[HSE06 on r²SCAN geometries] low-density non-crystalline InGaZnO4 (mass density 5.24 g/cm³), H atom (neighbours Zn at 1.57 Å (which has 2 O), In at 2.08 Å (4 O); nearest O at 2.75 and 2.81 Å) at an O vacancy holding one H (charge 0; as H on metal; the missing O was bonded to 1 In and 2 Zn; nearest metals Zn at 1.8 Å, In at 1.9 Å, Zn at 2.1 Å, Zn at 2.5 Å and Zn at 3.2 Å) (remark: not checked against measurements; a learned potential made the glass; this form is never the stable one in HSE06): ¹H isotropic hyperfine coupling constant = 3.9 MHz, smallest-magnitude principal value of the ¹H hyperfine tensor = 3.0 MHz, middle eigenvalue of the ¹H hyperfine matrix (ordered by magnitude) = 3.4 MHz, ¹H HFCC (largest-magnitude principal component) = 5.2 MHz
[LAK on r²SCAN geometries] amorphous In-Ga-O with In:Ga = 3:1, H atom (neighbours In at 1.87 Å (which has 5 O), In at 1.92 Å (5 O); nearest O at 2.31 and 2.58 Å) at an O vacancy holding one H (charge 0; as H on metal; the missing O was bonded to 4 In; nearest metals In at 1.9 Å, In at 2.0 Å, In at 2.4 Å, In at 3.8 Å and In at 3.8 Å) (remark: not checked against measurements; a learned potential made the glass; it may ionize in a larger cell; this form is never the stable one in HSE06): ¹H isotropic hyperfine coupling constant = 20.7 MHz, smallest-magnitude principal value of the ¹H hyperfine tensor = 19.5 MHz, middle eigenvalue of the ¹H hyperfine matrix (ordered by magnitude) = 19.9 MHz, ¹H HFCC (largest-magnitude principal component) = 22.8 MHz
[LAK on r²SCAN geometries] amorphous oxide with a metal composition of In:Ga:Zn = 1:1:2, H atom (neighbours Zn at 1.78 Å (which has 5 O); nearest O at 2.14 and 2.38 Å) with the most spin in its sphere at interstitial H (charge 0; as H on metal; nearest metals Zn at 1.8 Å, Ga at 2.7 Å, Zn at 2.9 Å, In at 2.9 Å and In at 3.2 Å) (remark: a learned potential made the glass; the structure isn't a minimum in HSE06; this form is never the stable one in HSE06): ¹H isotropic hyperfine coupling constant = 1081 MHz, smallest-magnitude principal value of the ¹H hyperfine tensor = 1077 MHz, middle eigenvalue of the ¹H hyperfine matrix (ordered by magnitude) = 1083 MHz, ¹H HFCC (largest-magnitude principal component) = 1085 MHz
[HSE06 on r²SCAN geometries] amorphous In-Ga-Zn oxide (In:Ga:Zn = 2:1:2), H atom (neighbours Zn at 1.61 Å (which has 2 O), In at 1.83 Å (4 O); nearest O at 2.48 and 2.81 Å) at an O vacancy holding one H (charge 0; as H on metal; the missing O was bonded to 2 In and 1 Zn; nearest metals Zn at 1.8 Å, In at 2.1 Å, In at 2.4 Å, Zn at 2.9 Å and Ga at 3.6 Å) (remark: not checked against measurements; a learned potential made the glass; this form is never the stable one in HSE06): ¹H isotropic hyperfine coupling constant = 61.5 MHz, smallest-magnitude principal value of the ¹H hyperfine tensor = 58.9 MHz, middle eigenvalue of the ¹H hyperfine matrix (ordered by magnitude) = 60.1 MHz, ¹H HFCC (largest-magnitude principal component) = 65.5 MHz
[HSE06 on r²SCAN geometries] amorphous oxide with a metal composition of In:Ga:Zn = 1:4:1, H atom (no metal; nearest O at 2.22 and 2.25 Å; H at 0.771 Å) at an O vacancy holding two H (charge +1; as H2; the missing O was bonded to 3 Ga; nearest metals Ga at 1.9 Å, Ga at 2.4 Å, Ga at 2.8 Å, Ga at 3.0 Å and Ga at 3.2 Å) (remark: not checked against measurements; a learned potential made the glass; this form is never the stable one in HSE06): ¹H isotropic hyperfine coupling constant = 257 MHz, smallest-magnitude principal value of the ¹H hyperfine tensor = 255 MHz, middle eigenvalue of the ¹H hyperfine matrix (ordered by magnitude) = 257 MHz, ¹H HFCC (largest-magnitude principal component) = 260 MHz
[LAK on r²SCAN geometries] amorphous In-Ga-Zn oxide (In:Ga:Zn = 3:2:1), H atom (neighbours Ga at 1.57 Å (which has 3 O), Zn at 1.93 Å (4 O); nearest O at 2.43 and 2.63 Å) at an O vacancy holding one H (charge 0; as H on metal; the missing O was bonded to 1 Ga and 3 Zn; nearest metals Zn at 1.7 Å, Ga at 1.8 Å, Zn at 2.0 Å, In at 3.2 Å and Ga at 3.5 Å) (remark: not checked against measurements; a learned potential made the glass; this form is never the stable one in HSE06): ¹H isotropic hyperfine coupling constant = 3.5 MHz, smallest-magnitude principal value of the ¹H hyperfine tensor = 2.4 MHz, middle eigenvalue of the ¹H hyperfine matrix (ordered by magnitude) = 2.6 MHz, ¹H HFCC (largest-magnitude principal component) = 5.6 MHz
[r2SCAN meta-GGA] amorphous In-Zn-O with In:Zn = 1:3, H atom (neighbours Zn at 1.74 Å (which has 3 O), Zn at 1.85 Å (4 O), In at 2.13 Å (6 O); nearest O at 2.18 and 2.34 Å) with the most spin in its sphere at interstitial H (charge 0; as H on metal; nearest metals Zn at 1.7 Å, Zn at 1.9 Å, In at 2.1 Å, In at 2.7 Å and Zn at 3.1 Å) (remark: a learned potential made the glass; the structure isn't a minimum in HSE06; this form is never the stable one in HSE06): ¹H isotropic hyperfine coupling constant = 662 MHz, smallest-magnitude principal value of the ¹H hyperfine tensor = 658 MHz, middle eigenvalue of the ¹H hyperfine matrix (ordered by magnitude) = 663 MHz, ¹H HFCC (largest-magnitude principal component) = 664 MHz
[r2SCAN meta-GGA] Ga2O3 in the amorphous phase, H atom (neighbours Ga at 1.69 Å (which has 4 O), Ga at 1.72 Å (3 O); nearest O at 2.54 and 2.59 Å) at an O vacancy holding one H (charge 0; as H on metal; the missing O was bonded to 3 Ga; nearest metals Ga at 1.6 Å, Ga at 2.0 Å, Ga at 2.1 Å, Ga at 3.3 Å and Ga at 3.4 Å) (remark: not checked against measurements; a learned potential made the glass; this form is never the stable one in HSE06): ¹H isotropic hyperfine coupling constant = 108 MHz, smallest-magnitude principal value of the ¹H hyperfine tensor = 96.0 MHz, middle eigenvalue of the ¹H hyperfine matrix (ordered by magnitude) = 99.0 MHz, ¹H HFCC (largest-magnitude principal component) = 130 MHz
[HSE06 on r²SCAN geometries] amorphous Ga-Zn-O with Ga:Zn = 1:1, H atom (neighbours Ga at 1.57 Å (which has 3 O); nearest O at 2.78 and 2.79 Å) at an O vacancy holding one H (charge 0; as H on metal; the missing O was bonded to 1 Ga and 3 Zn; nearest metals Ga at 1.9 Å, Zn at 2.4 Å, Zn at 2.6 Å, Ga at 2.8 Å and Zn at 2.9 Å) (remark: not checked against measurements; a learned potential made the glass; this form is never the stable one in HSE06): ¹H isotropic hyperfine coupling constant = 8.7 MHz, smallest-magnitude principal value of the ¹H hyperfine tensor = 5.9 MHz, middle eigenvalue of the ¹H hyperfine matrix (ordered by magnitude) = 6.0 MHz, ¹H HFCC (largest-magnitude principal component) = 14.2 MHz
[r2SCAN meta-GGA] amorphous Ga-Zn-O with Ga:Zn = 5:1, H atom (neighbours Ga at 1.62 Å (which has 3 O), Zn at 1.79 Å (3 O); nearest O at 2.58 and 2.61 Å) at an O vacancy holding one H (charge 0; as H on metal; the missing O was bonded to 2 Ga and 1 Zn; nearest metals Ga at 1.8 Å, Ga at 2.0 Å, Zn at 2.4 Å, Ga at 3.1 Å and Ga at 3.1 Å) (remark: not checked against measurements; a learned potential made the glass; this form is never the stable one in HSE06): ¹H isotropic hyperfine coupling constant = 6.3 MHz, smallest-magnitude principal value of the ¹H hyperfine tensor = 4.1 MHz, middle eigenvalue of the ¹H hyperfine matrix (ordered by magnitude) = 5.0 MHz, ¹H HFCC (largest-magnitude principal component) = 9.9 MHz
[r2SCAN meta-GGA] amorphous oxide with a metal composition of In:Ga:Zn = 2:3:1, H atom (neighbours Ga at 1.57 Å (which has 3 O); nearest O at 2.49 and 2.64 Å) at an O vacancy holding one H (charge 0; as H on metal; the missing O was bonded to 1 In and 2 Ga; nearest metals In at 2.0 Å, Zn at 2.2 Å, In at 3.1 Å, Ga at 3.2 Å and Ga at 3.2 Å) (remark: not checked against measurements; a learned potential made the glass; this form is never the stable one in HSE06): ¹H isotropic hyperfine coupling constant = 5.1 MHz, smallest-magnitude principal value of the ¹H hyperfine tensor = 4.3 MHz, middle eigenvalue of the ¹H hyperfine matrix (ordered by magnitude) = 4.6 MHz, ¹H HFCC (largest-magnitude principal component) = 6.5 MHz
[LAK on r²SCAN geometries] amorphous In-Zn-O with In:Zn = 2:1, H atom (neighbours Zn at 1.72 Å (which has 4 O), In at 2.30 Å (6 O); nearest O at 2.40 and 2.52 Å) with the most spin in its sphere at interstitial H (charge 0; as H on metal; nearest metals Zn at 1.7 Å, In at 2.3 Å, Zn at 2.4 Å, Zn at 2.6 Å and In at 3.2 Å) (remark: a learned potential made the glass; the structure isn't a minimum in HSE06; this form is never the stable one in HSE06): ¹H isotropic hyperfine coupling constant = 777 MHz, smallest-magnitude principal value of the ¹H hyperfine tensor = 775 MHz, middle eigenvalue of the ¹H hyperfine matrix (ordered by magnitude) = 777 MHz, ¹H HFCC (largest-magnitude principal component) = 780 MHz
[HSE06 on r²SCAN geometries] amorphous oxide with a metal composition of In:Ga:Zn = 1:3:2, H atom (neighbours Zn at 1.60 Å (which has 3 O), Ga at 1.95 Å (4 O); nearest O at 2.46 and 2.52 Å) at an O vacancy holding one H (charge 0; as H on metal; the missing O was bonded to 2 Ga and 1 Zn; nearest metals Ga at 1.9 Å, Zn at 1.9 Å, Ga at 2.5 Å, Ga at 3.2 Å and In at 3.4 Å) (remark: not checked against measurements; a learned potential made the glass; this form is never the stable one in HSE06): ¹H isotropic hyperfine coupling constant = 7.9 MHz, smallest-magnitude principal value of the ¹H hyperfine tensor = 6.7 MHz, middle eigenvalue of the ¹H hyperfine matrix (ordered by magnitude) = 7.2 MHz, ¹H HFCC (largest-magnitude principal component) = 9.9 MHz
[r2SCAN meta-GGA] amorphous oxide with a metal composition of In:Ga:Zn = 2:1:3, H atom (neighbours Zn at 1.70 Å (which has 3 O), In at 2.02 Å (4 O), In at 2.32 Å (5 O); nearest O at 2.72 and 2.92 Å) at an O vacancy holding one H (charge 0; as H on metal; the missing O was bonded to 2 In and 1 Zn; nearest metals Zn at 1.8 Å, In at 2.1 Å, In at 2.3 Å, In at 3.4 Å and Zn at 3.4 Å) (remark: not checked against measurements; a learned potential made the glass; it may ionize in a larger cell; this form is never the stable one in HSE06): ¹H isotropic hyperfine coupling constant = 96 MHz, smallest-magnitude principal value of the ¹H hyperfine tensor = 93.0 MHz, middle eigenvalue of the ¹H hyperfine matrix (ordered by magnitude) = 93.0 MHz, ¹H HFCC (largest-magnitude principal component) = 103 MHz
[HSE06 on r²SCAN geometries] amorphous oxide with a metal composition of In:Ga:Zn = 4:1:1, H atom (neighbours Zn at 1.70 Å (which has 4 O); nearest O at 2.25 and 2.33 Å) with the most spin in its sphere at interstitial H (charge 0; as H on metal; nearest metals Zn at 1.7 Å, In at 2.5 Å, In at 2.7 Å, Zn at 2.9 Å and In at 3.1 Å) (remark: a learned potential made the glass; the structure isn't a minimum in HSE06; this form is never the stable one in HSE06): ¹H isotropic hyperfine coupling constant = 969 MHz, smallest-magnitude principal value of the ¹H hyperfine tensor = 968 MHz, middle eigenvalue of the ¹H hyperfine matrix (ordered by magnitude) = 969 MHz, ¹H HFCC (largest-magnitude principal component) = 971 MHz
[LAK on r²SCAN geometries] amorphous In-Zn-O with In:Zn = 1:1, H atom (neighbours Zn at 1.77 Å (which has 4 O), In at 1.84 Å (4 O); nearest O at 2.38 and 2.39 Å) at an O vacancy holding one H (charge 0; as H on metal; the missing O was bonded to 2 In and 2 Zn; nearest metals In at 2.0 Å, Zn at 2.1 Å, In at 2.2 Å, Zn at 2.3 Å and Zn at 3.0 Å) (remark: not checked against measurements; a learned potential made the glass; it may ionize in a larger cell; this form is never the stable one in HSE06): ¹H isotropic hyperfine coupling constant = 17.6 MHz, smallest-magnitude principal value of the ¹H hyperfine tensor = 16.6 MHz, middle eigenvalue of the ¹H hyperfine matrix (ordered by magnitude) = 17.1 MHz, ¹H HFCC (largest-magnitude principal component) = 19.1 MHz
[r2SCAN meta-GGA] amorphous Ga-Zn-O with Ga:Zn = 1:5, H atom (neighbours Zn at 1.60 Å (which has 3 O), Zn at 1.70 Å (3 O); nearest O at 2.72 and 2.73 Å) at an O vacancy holding one H (charge 0; as H on metal; the missing O was bonded to 4 Zn; nearest metals Zn at 1.7 Å, Zn at 2.1 Å, Zn at 2.2 Å, Zn at 2.7 Å and Ga at 3.2 Å) (remark: not checked against measurements; a learned potential made the glass; it may ionize in a larger cell; this form is never the stable one in HSE06): ¹H isotropic hyperfine coupling constant = 62.1 MHz, smallest-magnitude principal value of the ¹H hyperfine tensor = 57.9 MHz, middle eigenvalue of the ¹H hyperfine matrix (ordered by magnitude) = 58.3 MHz, ¹H HFCC (largest-magnitude principal component) = 70.2 MHz
[HSE06 on r²SCAN geometries] amorphous In-Ga oxide (In:Ga = 1:2), H atom (neighbours Ga at 1.79 Å (which has 3 O), Ga at 2.16 Å (4 O); nearest O at 2.32 and 2.51 Å; H at 0.910 Å) at an O vacancy holding two H (charge +1; as H2; the missing O was bonded to 4 Ga; nearest metals Ga at 1.9 Å, Ga at 2.2 Å, Ga at 2.3 Å, Ga at 2.3 Å and Ga at 3.3 Å) (remark: not checked against measurements; a learned potential made the glass; this form is never the stable one in HSE06): ¹H isotropic hyperfine coupling constant = 116 MHz, smallest-magnitude principal value of the ¹H hyperfine tensor = 92.0 MHz, middle eigenvalue of the ¹H hyperfine matrix (ordered by magnitude) = 95.0 MHz, ¹H HFCC (largest-magnitude principal component) = 161 MHz
[HSE06 on r²SCAN geometries] amorphous oxide with a metal composition of In:Ga:Zn = 1:1:4, H atom (neighbours Zn at 1.63 Å (which has 3 O), Ga at 1.83 Å (4 O); nearest O at 2.42 and 2.43 Å) at an O vacancy holding one H (charge 0; as H on metal; the missing O was bonded to 2 Ga and 2 Zn; nearest metals Zn at 1.4 Å, Ga at 1.9 Å, Ga at 2.3 Å, Zn at 2.6 Å and Zn at 3.0 Å) (remark: not checked against measurements; a learned potential made the glass; this form is never the stable one in HSE06): ¹H isotropic hyperfine coupling constant = 116 MHz, smallest-magnitude principal value of the ¹H hyperfine tensor = 112 MHz, middle eigenvalue of the ¹H hyperfine matrix (ordered by magnitude) = 115 MHz, ¹H HFCC (largest-magnitude principal component) = 121 MHz
[r2SCAN meta-GGA] amorphous oxide with a metal composition of In:Ga:Zn = 5:1:6, H atom (neighbours Zn at 1.70 Å (which has 4 O), In at 2.28 Å (4 O); nearest O at 2.39 and 2.46 Å) with the most spin in its sphere at interstitial H (charge 0; as H on metal; nearest metals Zn at 1.7 Å, In at 2.3 Å, In at 2.5 Å, In at 3.1 Å and Zn at 3.2 Å) (remark: a learned potential made the glass; the structure isn't a minimum in HSE06; this form is never the stable one in HSE06): ¹H isotropic hyperfine coupling constant = 754 MHz, smallest-magnitude principal value of the ¹H hyperfine tensor = 752 MHz, middle eigenvalue of the ¹H hyperfine matrix (ordered by magnitude) = 753 MHz, ¹H HFCC (largest-magnitude principal component) = 756 MHz
[r2SCAN meta-GGA] amorphous Ga-Zn-O with Ga:Zn = 2:1, H atom (neighbours Ga at 1.71 Å (which has 3 O), Ga at 1.72 Å (4 O); nearest O at 2.50 and 2.54 Å) at an O vacancy holding one H (charge 0; as H on metal; the missing O was bonded to 3 Ga; nearest metals Ga at 1.7 Å, Ga at 1.9 Å, Ga at 2.2 Å, Zn at 3.1 Å and Ga at 3.1 Å) (remark: not checked against measurements; a learned potential made the glass; this form is never the stable one in HSE06): ¹H isotropic hyperfine coupling constant = 146 MHz, smallest-magnitude principal value of the ¹H hyperfine tensor = 136 MHz, middle eigenvalue of the ¹H hyperfine matrix (ordered by magnitude) = 138 MHz, ¹H HFCC (largest-magnitude principal component) = 165 MHz
[LAK on r²SCAN geometries] amorphous In-Ga-O with In:Ga = 1:1, H atom (neighbours Ga at 1.61 Å (which has 3 O), Ga at 2.00 Å (5 O); nearest O at 2.53 and 2.54 Å) at an O vacancy holding one H (charge 0; as H on metal; the missing O was bonded to 3 Ga; nearest metals Ga at 1.8 Å, In at 2.0 Å, Ga at 2.7 Å, Ga at 3.3 Å and Ga at 3.4 Å) (remark: not checked against measurements; a learned potential made the glass; this form is never the stable one in HSE06): ¹H isotropic hyperfine coupling constant = 38.5 MHz, smallest-magnitude principal value of the ¹H hyperfine tensor = 35.7 MHz, middle eigenvalue of the ¹H hyperfine matrix (ordered by magnitude) = 36.5 MHz, ¹H HFCC (largest-magnitude principal component) = 43.4 MHz
[LAK on r²SCAN geometries] amorphous In-Ga-Zn oxide (In:Ga:Zn = 1:2:1), H that isn't a hydroxyl's at an O vacancy holding one H (charge 0; with one electron trapped on metals) (remark: not checked against measurements; a learned potential made the glass; such forms are almost never the stable ones; some sites may ionize in a larger cell): average isotropic ¹H hyperfine coupling constant over 13 sites = 38 MHz, lowest isotropic hyperfine constant of ¹H across 13 sites = 6 MHz, maximum isotropic ¹H hyperfine coupling constant over 13 sites = 132 MHz, 1σ width of the distribution of ¹H isotropic hyperfine couplings over 13 sites = 38 MHz, isotropic ¹H hyperfine coupling (mean over the 4 sites where it's bonded to 1 Ga) = 25 MHz, isotropic ¹H hyperfine coupling (mean over the 3 sites where it's bonded to 1 In and 1 Ga) = 61 MHz